{"compound": "GeO₂", "space_group": "No. 9", "system": "-1.5% biaxial strain in the (001) plane", "method": "PBE", "m_e* [m_e]": 0.49}
{"compound": "HgZnSeTe", "space_group": "No. 160", "method": "PET-MAD-S 1.6 (machine-learned potential)", "heat of formation [eV per atom]": -0.42}